DFT results

RPBE//rev-vdW-DF2 run on formation of Al(CH3)2* and CH3* from Al(CH3)3* on the Al/Sc-terminated (111) facet of Al3Sc already carrying 10.3 Sc adatoms per nm², 1.16 nm² cell (remark: the barrier may be too high, as the path starts above the reactants' lowest state) finished: apparent activation barrier, referenced to the gas-phase reactant = -1.01 eV, ΔE_a,app (covered − clean), with gas-phase reference states = -1.12 eV
B2GP-PLYP-D3(BJ)//ωB97X-D3(BJ) run on dissociative attachment of a free electron to Si(O)H (gas phase, products SiH⁻ and O) (remark: not checked against measurements) finished: thermodynamic threshold energy at 0 K = 4.87 eV
rev-vdW-DF2 run on single O-for-Si substitution 3.4 Å under the mixed Si–Ti termination of TiSi(210), axes b < c < a, O relaxes off the site (remark: this method missed its lab check on pure metals) finished: E_f(O_Si) referenced to H2O(g) − H2(g) and solid Si = 0.06 eV, segregation energy ΔE_seg referenced to a like site 5.0 Å beneath the surface (negative values favour this site) = -0.36 eV
r2SCAN run on tantalum trialuminide (TaAl3) in I4/mmm, No. 139, D022 structure, in tension along [110], other stresses relaxed finished: elastic strain energy per atom under a tensile strain of 1% = 1.5 meV atom⁻¹, elastic strain energy per atom under a tensile strain of 2.5% = 9.1 meV atom⁻¹, elastic strain energy per atom under a tensile strain of 5% = 33.6 meV atom⁻¹, elastic strain energy per atom under a tensile strain of 7.5% = 70.0 meV atom⁻¹, elastic strain energy per atom under a tensile strain of 10% = 115.4 meV atom⁻¹, elastic strain energy per atom under a tensile strain of 12.5% = 167.3 meV atom⁻¹